Simulation summary

As₂CCa [R-3m] was studied in DFT-PBEsol (remark: without LO-TO splitting), where its ω_max(Γ) equals 1104 cm^-1.